First-principles data

- CsNa2H3 in Immm: LDA E_form -0.30 eV atom⁻¹
- Pb2GeSn in R-3m, no. 166: GGA-PBEsol E_form 0.23 eV atom⁻¹
- Na2LiP in P6_3/mmc, no. 194: PET-MAD-S 1.6+D3(BJ) (machine-learned potential) E_form -0.62 eV atom⁻¹
- BeCu2SiSe4 in I-42m, no. 121: HSE E_form -0.53 eV atom⁻¹
- ScNbRuFe in F-43m: RPA@PBEsol (remark: doubtful: it includes the strain energy of another functional's geometry) E_form -0.32 eV atom⁻¹
- CaYZn in I4mm, no. 107: r2SCAN+SOC E_form -0.19 eV atom⁻¹
- Y4Se3O4 in Amm2, no. 38: HSE E_form -3.02 eV atom⁻¹
- CeOsSi3 in I4mm, no. 107: revTPSS E_form -0.70 eV atom⁻¹
- Zn4Se3Te in R3m: r2SCAN+SOC (remark: doubtful: it includes the strain energy of another functional's geometry) E_form -0.75 eV atom⁻¹
- AuCoP in F-43m, no. 216: SCAN+rVV10 E_form -0.03 eV atom⁻¹
- VZr2Se2S4 in C2/m: LDA (remark: doubtful: it includes the strain energy of another functional's geometry) E_form -1.26 eV atom⁻¹
- LiSn2Cl5 in P1, no. 1: HSE E_form -1.23 eV atom⁻¹